formula & space group & system & theory & result \\
\hline
Al2CaSiO6 & #9 & Si-site Sb (SbSi), 1/4 substitution & r2SCAN & cell length a 9.842 Å; lattice parameter b 8.656 Å; c-axis length 5.293 Å; average of the 4 shortest interatomic distances from the doping site 1.965 Å; volumetric strain based on volume per atom 3.337 % \\
Ge3SiC4 & #8 & (010) slab, 9.8 Å thick layer & mBEEF & E_vac − EF 5.1 eV \\
Si & Ia-3 & neutral Si vacancy, 32-atom cell & PBEsol & average nearest-neighbor outward relaxation at the defect site -0.409 Å; maximum host-atom displacement 1.127 Å \\
Zr6Hf3N & #36 & (010) slab, 8.4 Å thick layer & SevenNet-0 (machine-learned potential) & surface energy 1.2 J m-2 \\